Simulation summary

When Al substituting for In (site 4 of 4) in In6P5As (space group Pmm2) (1 in 12) is calculated with HSE06, the calculated widest gap near the Fermi level is 1.428 eV and the calculated gap between filled and empty levels is 1.428 eV.